* La6CdInC2 (P4/mmm), ε_biax = +0.8% in the (110) plane: MACE-MPA-0 (machine-learned potential) V/N 28.0 Å³ per atom